Simulation summary

## KCuSe (#194), element: Cu
r2SCAN, harmonic results
one-dimensional root-mean-square displacement of copper at 298 K from r2SCAN: 0.115 Å